Computed values

## Ca2MnNi4Ge3 [P-4m2]
r2SCAN meta-GGA results
nearest neighbours (Ni–Ge): 2.36 Å
nearest neighbours (Mn–Ni): 2.41 Å
nearest neighbours (Ca–Ge): 3.10 Å

## Rh3Sn [P63/mmc, no. 194]
r2SCAN meta-GGA results
reflectance (450 nm): 60 %
reflectance (550 nm): 64 %
reflectance (633 nm): 64 %
reflectance (650 nm): 65 %